According to GGA-PBEsol, the band of the C-C stretch of CH3 bonded to C (mixed with the rock of CH3 bonded to C; the lower in wavenumber of 2 such; 3 modes per cell) at the reacting site after the step O-H* + Hf(OEt)4 → O-Hf(OEt)3* + EtOH on α-cristobalite SiO2(101) with 4.9 single silanols per nm² (1.6 nm² cell) (remark: not checked against measurements; the product may have lower forms) has an infrared intensity (per cell, field normal to the surface) of 17 km/mol. At the GGA-PBEsol level, the band of the free N-H stretch of hydrogen-bonded NH2 bonded to Si (the higher in wavenumber of 2 such; one mode per cell) at the reacting site before the step N-H* + N-Hf(NH2)3* → (N)2Hf(NH2)2* + NH3 (earlier: HfCl4 binds at N-H and loses Cl as HCl, then NH3 replaces the grafted group's Cl with NH2, releasing HCl (three times)) on (0001) face of beta-Si$_{3}$N$_{4}$ carrying 6.0 NH$_{2}$ sites and 6.0 NH sites per nm² (lateral cell size 1.5 nm²) (remark: not checked against measurements) shows an infrared intensity (per cell, field normal to the surface) of 0.3 km/mol. At the GGA-PBEsol level, the band of the C-C stretch of CH bonded to two C and Ru (mixed with the bend of CH bonded to two C and Ru; the 3rd highest in wavenumber of 3 such; 2 modes per cell) at the reacting site after the step Si-H* + Ru(EtCp)(dmpd) → Si-Ru(EtCp)* + Hdmpd (dmpd = 2,4-dimethylpentadienyl) on Si(100)-(2×1), with one H on each dimer atom (1.2 nm² cell) (remark: not checked against measurements; the product may have lower forms) shows an infrared intensity (per cell, field normal to the surface) of 0.1 km/mol. At the GGA-PBEsol level, the band of the wag of CH2 bonded to two C (one mode per cell) at the reacting site after the step O-H* + Si(nPr)Cl3 → O-Si(nPr)Cl2* + HCl on hydroxylated (-111)-oriented monoclinic HfO$_{2}$ surface with 2.3 × 10¹⁴ terminal and 2.3 × 10¹⁴ bridging OH per cm² (lateral cell size 1.3 nm²) (remark: not checked against measurements; the product may have lower forms) shows an infrared intensity (per cell, field normal to the surface) of 1.4 km/mol.